r2SCAN meta-GGA predicts that the Al/Al via interface, fcc (111) on both sides, with 14.5 O atoms/nm² at the interface (listed from the bottom up, close-packed rows parallel, the two leads twinned) (remark: an idealized interface) has a d_min(O-Al) of 1.80 Å.
r2SCAN meta-GGA gives O at the Σ75 (3 -4 0)/(2 -11 10) 52.2° asymmetric GB in CsCl-type RuAl (lowest arrangement found, 4.5 solute atoms per nm²) (remark: the solute changed the boundary's structure; a lower structure may exist; without spin, though a magnetic state lies lower) a d_min(O-Al) of 1.76 Å, a Bader charge averaged over the oxygen impurity atoms of -1.74 e and a mean Voronoi volume of the oxygen solutes of 12.0 Å3.
r2SCAN meta-GGA gives interstitial O (O(i)) diffusion in TiAlN2 (I4_1/amd, #141) (at rest O takes a site of N and pushes that atom out, at the highest saddle for diffusion within the (001) plane, O next to 1 Al and 2 Ti and 2 N, host N displaced off the lattice sites) a shortest O-Al interatomic distance of 1.71 Å, a shortest O-Ti interatomic distance of 1.87 Å, a shortest O-N interatomic distance of 2.07 Å, a d(O–V_N) with the vacancy at the nearest ideal N site of 1.25 Å and a site-to-site distance d for the O jump of 1.50 Å.
r2SCAN meta-GGA gives interstitial O (O(i)) diffusion in titanium monoaluminide (P4/mmm, #123) (at the highest saddle for diffusion in three dimensions, O next to 2 Al and 2 Ti) (remark: run without spin, though r2SCAN would give the crystal moments) a shortest O-Al interatomic distance of 1.75 Å, a shortest O-Ti interatomic distance of 1.95 Å, a distance from O to the nearest ideal Al lattice site of 1.42 Å and a site-to-site distance d for the O jump of 1.67 Å.
r2SCAN meta-GGA gives the substitutional-interstitial Ti-O pair (Ti on the Al site) in copper dialuminide (I4/mcm, #140) (θ phase structure, 96-site supercell, 2.05 Å apart, sharing no host neighbours, O beside 3 Al) a shortest O-Al interatomic distance of 1.87 Å.
r2SCAN meta-GGA gives off-center N_Ni paired with off-center O_Ni in nickel monoaluminide (Pm-3m, #221) (CsCl type structure, 108-site supercell, 2.65 Å apart, on lattice sites 4.05 Å apart, sharing 2 host neighbours, N beside 4 Al and 1 Ni, O beside 4 Al and 1 Ni) a shortest O-Al interatomic distance of 1.92 Å and an off-center displacement of O of 1.22 Å.
r2SCAN meta-GGA predicts that O at a vacancy trap on the Al sublattice of platinum dialuminide (Fm-3m, #225) (O next to 3 Al, one Pt atom moved from its own site to a site of Al) has a shortest O-Al interatomic distance of 1.82 Å and a d(O–V_Pt) with the vacancy at the nearest ideal Pt site of 1.26 Å.
r2SCAN meta-GGA predicts that interstitial O in Ti2AlC (P63/mmc) (most stable site, O next to 3 Al and 2 Ti) has a shortest O-Al interatomic distance of 1.93 Å, a shortest O-Ti interatomic distance of 2.17 Å and a distance from O to the nearest ideal Al lattice site of 1.76 Å.
r2SCAN meta-GGA predicts that interstitial O (O(i)) diffusion in Ru2Al3 (I4/mmm, #139) (at the highest saddle for diffusion in three dimensions, O next to 3 Al and 2 Ru) has a shortest O-Al interatomic distance of 1.77 Å, a shortest O-Ru interatomic distance of 1.98 Å, a distance from O to the nearest ideal Al lattice site of 1.52 Å and a site-to-site distance d for the O jump of 3.22 Å.